* ordered Ga0.5Al0.5P0.5Sb0.5 [Pmm2, orthorhombic]: PW91 (remark: doubtful: the gap is so narrow that the bands may be inverted) orientationally averaged effective hole mass (harmonic average) 0.135 m_0